Computed values

According to DD-r2SCANH, Fr4CuBr3 [Cmmm] has a theoretical E_g of 3.64 eV.
According to r2SCAN+SOC, SrAgSi [P63/mmc, No. 194] has a theoretical E_g of 0.00 eV.
At the DFT-HSE06 level, AgZnPO4 [I-4, No. 82] (-1.6% isotropic strain within the (001) plane) shows a theoretical E_g of 3.82 eV.
According to DD-RSH-CAM, GaSiCN [P3m1, No. 156] (lattice fixed to that of AlSiCN) has a theoretical E_g of 4.75 eV.
At the HSE12s level, BaAu3Si [R3m] shows a theoretical E_g of 0.00 eV.
At the DFT-HSE06 level, Sn4SiGe3Se12 [P1] shows a theoretical E_g of 1.56 eV.
At the PBEsol+DMFT level, TiWN2 [Pmm2, No. 25] shows a theoretical E_g of 0.00 eV.
At the B3LYP level, ZnSnO3 [Pnma, No. 62] shows a theoretical E_g of 3.44 eV. As measured, ZnSnO3 (phase not stated) has a band gap of 3.5 eV (1e+20 carriers per cm³).
At the DFT-HSE06 level, TiHf2S4Se2 [P-3m1, No. 164] shows a theoretical E_g of 0.69 eV.
According to DFT-HSE06, NaAu3ZrSe4 [P-43m] has a theoretical E_g of 0.94 eV.
According to vdW-DF3-opt1, tetragonal SiS2 [I-42d] (-0.8% biaxial strain in the (001) plane) has a theoretical E_g of 3.04 eV.
According to WC, Ir2CuAl [Fm-3m, No. 225] has a theoretical E_g of 0.00 eV.
According to HISS, GaB4As4Sb [Imm2] (on the lattice of GaB4P4Sb) has a theoretical E_g of 0.70 eV.
At the GLLB-SC level, rhombohedral BaTiO3 shows a theoretical E_g of 4.31 eV. In the lab, BaTiO3 (tetragonal, P4mm) shows a band gap of 3.3 eV.
According to SCAN0, GeTiO4 [Pmma, No. 51] (lattice fixed to that of HfTiO4) has a theoretical E_g of 4.57 eV.
At the SCAN level, Ba2IrPtO6 [Fm-3m, No. 225] (remark: not the ground state) shows a theoretical E_g of 0.00 eV.
According to DSH, KNaSbH [P3m1, No. 156] has a theoretical E_g of 2.01 eV.
According to DFT-HSE06, ScInW2O8 [P-3m1, No. 164] has a theoretical E_g of 4.37 eV.
According to DFT-HSE06, IrPt3 [Cmmm, No. 65] has a theoretical E_g of 0.00 eV.
According to DFT-HSE06, half-Heusler HfRuSb has a theoretical E_g of 0.00 eV.
According to BEEF-vdW, AgPO3 [C2/m] (on the lattice of AgAsO3) has a theoretical E_g of 0.57 eV.
According to DFT-PBEsol, Al2H5F [C2] has a theoretical E_g of 2.93 eV.
According to DFT-HSE06, BaLaAgS3 [Cmcm] has a theoretical E_g of 2.70 eV.
According to AM05+SOC, Al2In [Pmmn, No. 59] (lattice fixed to that of Mg2In) has a theoretical E_g of 0.00 eV.